| Crystal | Space group | Theory | Excess enthalpy over a mechanical mixture of Amm2 Sn2Ge3Si3 and Amm2 Pb2Ge3Si3 [meV per atom] |
|---|---|---|---|
| PbSnGe3Si3 | Pm, no. 6 | SCAN | 2.386 |